First-principles data

formula; space group; case; functional; remark; result
yttrium scandium sodium oxide (Y2ScNa3O6); C2/m, No. 12; at the lattice parameters of Y2ScCu3O6; r2SCAN; -; computed smallest direct gap 2.699 eV
MgBeGe2As2P2; C2, No. 5; -; PET-OMAD-S (machine-learned potential); -; "transverse speed of sound in a polycrystal 2.984 km/s; elastic Debye temperature 360.6 K"
Na2ZnSnSe2S2; C2, No. 5; -; r²SCAN+D3(BJ); doubtful: it includes the strain energy of another functional's geometry; energy of mixing from Na2ZnSnS4 and Na2ZnSnSe4 in the I-42m structure 1.625 meV/atom
barium palladium oxide (BaPdO3); P63/mmc, No. 194; -; PBEsol; without LO-TO splitting; top optical phonon 598 cm⁻¹
magnesium cadmium sulfide (MgCd4S5); I-4m2, No. 119; -; HSE06; -; computed band gap 2.48 eV
lanthanum aluminum germanide (La2Al3Ge); P-6m2, No. 187; -; r2SCAN; -; "density of states within about 0.2 eV of the Fermi level 0.410 states/eV per atom; Drude plasma energy (mean over directions) 3.676 eV; Drude plasma energy (in the basal plane) 3.899 eV; Drude plasma energy (along c) 3.183 eV; resistivity times mean free path, ρλ (mean over directions) 20.62 10⁻¹⁶ Ω m²; resistivity times mean free path, ρλ (in the basal plane) 18.49 10⁻¹⁶ Ω m²"
barium scandium fluoride (BaScF5); P4/mmm, No. 123; -; PBEsol; -; bulk modulus 103 GPa
GeHfO3; R3m, No. 160; -; PBEsol; -; "hole mass (harmonic mean over directions) 1.359 m_e; shear modulus (Hill average) 48.85 GPa; Young's modulus (Hill average) 130.1 GPa; elastic constant C11 253.6 GPa; elastic constant C12 142.4 GPa"